DFT results

MS0 run on NaLiBa2Nb4O12 (space group I4/mmm, #139) (remark: doubtful: the cell and its end members may not have kept one structure) finished: mixing energy relative to NaBaNb2O6 and LiBaNb2O6 in the P4/mmm structure = -0.158 meV per atom